First-principles data

PbSn$_2$Ti$_3$Zr$_3$ (#189) / PET-OMat-S (machine-learned potential) / polycrystalline shear modulus in the Voigt-Reuss-Hill approximation 45.89 GPa / Hill Young's modulus E$_H$ 120.4 GPa / elastic constant C$_{11}$ 165.4 GPa / elastic constant C$_{12}$ 77.24 GPa / elastic constant C$_{13}$ 87.22 GPa / elastic constant C$_{33}$ 128.3 GPa
Al$_3$Pt$_3$Ti$_2$ (#166) / EAM (force field) / polycrystalline shear modulus in the Voigt-Reuss-Hill approximation 36.46 GPa / Hill Young's modulus E$_H$ 100.1 GPa / elastic constant C$_{11}$ 210.0 GPa / elastic constant C$_{12}$ 122.9 GPa / elastic constant C$_{13}$ 95.27 GPa / elastic constant C$_{33}$ 159.0 GPa
Co2PtNi2Al5 (I4mm) / MACE-MPA-0 (machine-learned potential) / polycrystalline shear modulus in the Voigt-Reuss-Hill approximation 69.26 GPa / Hill Young's modulus E$_H$ 184.0 GPa / max. Γ phonon freq. (computed cell) 345.7 1/cm / energy measured from that of the P4mm ordering with an unlike-pair fraction of 9% 12.10 meV per atom / polycrystalline Poisson's ratio ν (Hill average) 0.328 / speed of sound (longitudinal, polycrystalline) 5.973 km/s
C2H8CdI2N4O2 (P21/c) / SevenNet-l3i5+D3(BJ) (machine-learned potential) / polycrystalline shear modulus in the Voigt-Reuss-Hill approximation 5.12 GPa / Hill Young's modulus E$_H$ 13.60 GPa / polycrystalline Poisson's ratio ν (Hill average) 0.328 / speed of sound (longitudinal, polycrystalline) 2.504 km/s / speed of sound (shear waves, polycrystal) 1.268 km/s / Debye temperature from elastic wave velocities 178.4 K
CoPd$_3$ (#129) / PET-OMat-S (machine-learned potential) / polycrystalline shear modulus in the Voigt-Reuss-Hill approximation 55.02 GPa / Hill Young's modulus E$_H$ 148.7 GPa / elastic constant C$_{11}$ 269.6 GPa / elastic constant C$_{12}$ 89.08 GPa / elastic constant C$_{13}$ 144.0 GPa / elastic constant C$_{33}$ 205.4 GPa
ScTiHfN (P-3m1) / PET-MAD-S 1.6 (machine-learned potential) / polycrystalline shear modulus in the Voigt-Reuss-Hill approximation 69.84 GPa / Hill Young's modulus E$_H$ 176.3 GPa / elastic constant C$_{11}$ 245.8 GPa / elastic constant C$_{12}$ 82.86 GPa / elastic constant C$_{13}$ 53.18 GPa / elastic constant C$_{33}$ 244.4 GPa
BiNa$_2$Rb (#59) / GGA-PBEsol / polycrystalline shear modulus in the Voigt-Reuss-Hill approximation 6.67 GPa / Hill Young's modulus E$_H$ 16.81 GPa / polycrystalline Poisson's ratio ν (Hill average) 0.261 / speed of sound (longitudinal, polycrystalline) 2.334 km/s / speed of sound (shear waves, polycrystal) 1.328 km/s / Debye temperature from elastic wave velocities 131.4 K
MnPtPdNi (P2/m) / MACE-MPA-0 (machine-learned potential) / polycrystalline shear modulus in the Voigt-Reuss-Hill approximation 70.87 GPa / Hill Young's modulus E$_H$ 187.0 GPa / polycrystalline Poisson's ratio ν (Hill average) 0.319 / speed of sound (longitudinal, polycrystalline) 4.700 km/s / speed of sound (shear waves, polycrystal) 2.421 km/s / Debye temperature from elastic wave velocities 332.9 K
F$_6$GeMn (#2) / MACE-MPA-0 (machine-learned potential) / polycrystalline shear modulus in the Voigt-Reuss-Hill approximation 24.56 GPa / Hill Young's modulus E$_H$ 59.65 GPa / max. Γ phonon freq. (computed cell) 609.5 1/cm / polycrystalline Poisson's ratio ν (Hill average) 0.214 / speed of sound (longitudinal, polycrystalline) 4.435 km/s / speed of sound (shear waves, polycrystal) 2.674 km/s
HfPtSe$_6$Sn (#146) / PET-OMat-S+D3(BJ) (machine-learned potential) (remark: doubtful: it relaxed to a cell whose proportions differ from the given one's by over 8%) / polycrystalline shear modulus in the Voigt-Reuss-Hill approximation 11.91 GPa / Hill Young's modulus E$_H$ 32.62 GPa / elastic constant C$_{11}$ 80.10 GPa / elastic constant C$_{12}$ 62.93 GPa / elastic constant C$_{13}$ 24.51 GPa / elastic constant C$_{33}$ 39.56 GPa
PdGa (Pm-3m) / PET-OMAD-S (machine-learned potential) / polycrystalline shear modulus in the Voigt-Reuss-Hill approximation 31.98 GPa / Hill Young's modulus E$_H$ 89.37 GPa / elastic constant C$_{11}$ 166.3 GPa / elastic constant C$_{12}$ 134.4 GPa / elastic constant C$_{44}$ 50.73 GPa / polycrystalline Poisson's ratio ν (Hill average) 0.397
Pt$_2$Si$_4$Zr$_3$ (#12) / PET-OMat-S (machine-learned potential) / polycrystalline shear modulus in the Voigt-Reuss-Hill approximation 66.25 GPa / Hill Young's modulus E$_H$ 174.7 GPa / polycrystalline Poisson's ratio ν (Hill average) 0.318 / speed of sound (longitudinal, polycrystalline) 5.410 km/s / speed of sound (shear waves, polycrystal) 2.793 km/s / Debye temperature from elastic wave velocities 363.1 K
IrMgRuTa (#216) / r²SCAN / polycrystalline shear modulus in the Voigt-Reuss-Hill approximation 131.3 GPa / Hill Young's modulus E$_H$ 331.9 GPa / elastic constant C$_{11}$ 407.4 GPa / elastic constant C$_{12}$ 147.2 GPa / elastic constant C$_{44}$ 132.2 GPa / polycrystalline Poisson's ratio ν (Hill average) 0.264
Mn$_3$Pd$_{12}$V (#123) / SevenNet-0 (machine-learned potential) / polycrystalline shear modulus in the Voigt-Reuss-Hill approximation 41.97 GPa / Hill Young's modulus E$_H$ 112.2 GPa / elastic constant C$_{11}$ 144.4 GPa / elastic constant C$_{12}$ 99.88 GPa / elastic constant C$_{13}$ 100.2 GPa / elastic constant C$_{33}$ 141.8 GPa
HfSnMo2O10 (P-1) / GGA-PBEsol / polycrystalline shear modulus in the Voigt-Reuss-Hill approximation 21.82 GPa / Hill Young's modulus E$_H$ 54.42 GPa / polycrystalline Poisson's ratio ν (Hill average) 0.247 / speed of sound (longitudinal, polycrystalline) 3.743 km/s / speed of sound (shear waves, polycrystal) 2.170 km/s
Ru$_3$Ti (#221) / GGA-PBEsol (remark: doubtful) / polycrystalline shear modulus in the Voigt-Reuss-Hill approximation 117.7 GPa / polycrystalline Poisson's ratio ν (Hill average) 0.312 / speed of sound (longitudinal, polycrystalline) 6.378 km/s / speed of sound (shear waves, polycrystal) 3.334 km/s / Debye temperature from elastic wave velocities 463.4 K
CoCuTiZn (#216) / PET-OMat-S (machine-learned potential) / polycrystalline shear modulus in the Voigt-Reuss-Hill approximation 36.46 GPa / Hill Young's modulus E$_H$ 100.9 GPa / elastic constant C$_{11}$ 158.0 GPa / elastic constant C$_{12}$ 137.0 GPa / elastic constant C$_{44}$ 78.09 GPa / polycrystalline Poisson's ratio ν (Hill average) 0.383
Ga$_4$O$_{12}$ScY$_3$ (#6) / MACE-MPA-0 (machine-learned potential) / polycrystalline shear modulus in the Voigt-Reuss-Hill approximation 78.17 GPa / Hill Young's modulus E$_H$ 204.6 GPa / polycrystalline Poisson's ratio ν (Hill average) 0.309 / speed of sound (longitudinal, polycrystalline) 6.963 km/s / speed of sound (shear waves, polycrystal) 3.660 km/s / Debye temperature from elastic wave velocities 545.7 K
Al$_2$NiRh (#225) / PET-OMat-S (machine-learned potential) / polycrystalline shear modulus in the Voigt-Reuss-Hill approximation 38.49 GPa / Hill Young's modulus E$_H$ 107.4 GPa / elastic constant C$_{11}$ 177.8 GPa / elastic constant C$_{12}$ 167.0 GPa / elastic constant C$_{44}$ 103.7 GPa / polycrystalline Poisson's ratio ν (Hill average) 0.395
GeGaBiSe (P3m1), on the lattice of GeGaSbSe / r2SCAN+D3(BJ) / polycrystalline shear modulus in the Voigt-Reuss-Hill approximation 17.81 GPa / Hill Young's modulus E$_H$ 45.41 GPa / elastic constant C$_{11}$ 96.89 GPa / elastic constant C$_{12}$ 27.20 GPa / elastic constant C$_{13}$ 20.55 GPa / elastic constant C$_{33}$ 28.63 GPa
HgPb$_2$Se$_2$Te (#8) / GGA-PBEsol / polycrystalline shear modulus in the Voigt-Reuss-Hill approximation 17.84 GPa / Hill Young's modulus E$_H$ 45.30 GPa / polycrystalline Poisson's ratio ν (Hill average) 0.269 / speed of sound (longitudinal, polycrystalline) 2.577 km/s / speed of sound (shear waves, polycrystal) 1.448 km/s / Debye temperature from elastic wave velocities 155.6 K
CuNbPd$_6$ (#65), Cmmm-type ordering / PET-OMat-S (machine-learned potential) / polycrystalline shear modulus in the Voigt-Reuss-Hill approximation 62.68 GPa / Hill Young's modulus E$_H$ 167.1 GPa / max. Γ phonon freq. (computed cell) 218.7 1/cm / relative energy E$_{rel}$ (reference: P4/mmm ordering) 28.92 meV per atom / polycrystalline Poisson's ratio ν (Hill average) 0.333 / speed of sound (longitudinal, polycrystalline) 4.797 km/s
AuCaCuGeS$_4$ (#5) / PET-OMAD-S+D3(BJ) (machine-learned potential) / polycrystalline shear modulus in the Voigt-Reuss-Hill approximation 18.43 GPa / Hill Young's modulus E$_H$ 49.96 GPa / polycrystalline Poisson's ratio ν (Hill average) 0.356 / speed of sound (longitudinal, polycrystalline) 3.879 km/s / speed of sound (shear waves, polycrystal) 1.835 km/s / Debye temperature from elastic wave velocities 230.3 K
Fe$_4$Ge$_4$Hf$_2$Zr (#71) / MACE-MPA-0 (machine-learned potential) / polycrystalline shear modulus in the Voigt-Reuss-Hill approximation 68.96 GPa / Hill Young's modulus E$_H$ 180.8 GPa / polycrystalline Poisson's ratio ν (Hill average) 0.311 / speed of sound (longitudinal, polycrystalline) 5.109 km/s / speed of sound (shear waves, polycrystal) 2.677 km/s / Debye temperature from elastic wave velocities 360.7 K
H$_8$Mn$_3$O$_{12}$P$_2$ (#14) / GGA-PBEsol (remark: not the ground state) / polycrystalline shear modulus in the Voigt-Reuss-Hill approximation 30.33 GPa / Hill Young's modulus E$_H$ 78.82 GPa / maximum spin magnetic moment on a single atom 4.310 μ_B / polycrystalline Poisson's ratio ν (Hill average) 0.299 / speed of sound (longitudinal, polycrystalline) 5.851 km/s / speed of sound (shear waves, polycrystal) 3.132 km/s
Nb$_2$TaTiW$_4$ (#12) / PET-OMat-S (machine-learned potential) / polycrystalline shear modulus in the Voigt-Reuss-Hill approximation 53.52 GPa / Hill Young's modulus E$_H$ 148.5 GPa / polycrystalline Poisson's ratio ν (Hill average) 0.387 / speed of sound (longitudinal, polycrystalline) 4.530 km/s / speed of sound (shear waves, polycrystal) 1.944 km/s / Debye temperature from elastic wave velocities 255.1 K
KTlBr2 (R-3m), on the lattice of KTlI2 / SevenNet-0 (machine-learned potential) / polycrystalline shear modulus in the Voigt-Reuss-Hill approximation 1.92 GPa / Hill Young's modulus E$_H$ 5.02 GPa / elastic constant C$_{11}$ 7.38 GPa / elastic constant C$_{12}$ 3.33 GPa / elastic constant C$_{13}$ 2.90 GPa / elastic constant C$_{33}$ 6.55 GPa
In6P3AsSb2 (P3m1) / PET-MAD-S 1.6 (machine-learned potential) / polycrystalline shear modulus in the Voigt-Reuss-Hill approximation 25.27 GPa / Hill Young's modulus E$_H$ 65.69 GPa / elastic constant C$_{11}$ 91.47 GPa / elastic constant C$_{12}$ 37.47 GPa / elastic constant C$_{13}$ 32.16 GPa / elastic constant C$_{33}$ 105.4 GPa
Ag$_2$AsS$_4$Sc (#10) / PET-MAD-S 1.6+D3(BJ) (machine-learned potential) / polycrystalline shear modulus in the Voigt-Reuss-Hill approximation 22.44 GPa / Hill Young's modulus E$_H$ 61.44 GPa / polycrystalline Poisson's ratio ν (Hill average) 0.369 / speed of sound (longitudinal, polycrystalline) 4.618 km/s / speed of sound (shear waves, polycrystal) 2.102 km/s / Debye temperature from elastic wave velocities 264.6 K
Al$_6$RhRu$_5$ (#65) / PET-OMat-S (machine-learned potential) / polycrystalline shear modulus in the Voigt-Reuss-Hill approximation 99.19 GPa / Hill Young's modulus E$_H$ 254.2 GPa / polycrystalline Poisson's ratio ν (Hill average) 0.281 / speed of sound (longitudinal, polycrystalline) 6.438 km/s / speed of sound (shear waves, polycrystal) 3.551 km/s / Debye temperature from elastic wave velocities 494.2 K
CoCuPtSc (#47) / PET-OMat-S (machine-learned potential) / polycrystalline shear modulus in the Voigt-Reuss-Hill approximation 67.21 GPa / Hill Young's modulus E$_H$ 174.8 GPa / polycrystalline Poisson's ratio ν (Hill average) 0.300 / speed of sound (longitudinal, polycrystalline) 4.719 km/s / speed of sound (shear waves, polycrystal) 2.521 km/s / Debye temperature from elastic wave velocities 345.9 K
Fe$_6$Ge$_4$Si$_2$Ti (#191) / PET-OMat-S (machine-learned potential) / polycrystalline shear modulus in the Voigt-Reuss-Hill approximation 76.06 GPa / Hill Young's modulus E$_H$ 194.3 GPa / polycrystalline Poisson's ratio ν (Hill average) 0.277 / speed of sound (longitudinal, polycrystalline) 5.829 km/s / speed of sound (shear waves, polycrystal) 3.237 km/s / Debye temperature from elastic wave velocities 458.4 K